Within RPBE, the Au1 Co1 Sn2 (01-11) surface [P-3m1, No. 164] (NM calculation) is found to have a surface energy σ of 0.8 J/m².